Compound; Space group; Theory; Remark; Excess enthalpy over a mechanical mixture of P63/mmc BaZnSn and P63/mmc BaCdSn [meV atom⁻¹]
Ba2CdSn2Zn; C2/m; DFT-HSE06; doubtful: the cell and its end members may not have kept one structure; 4.054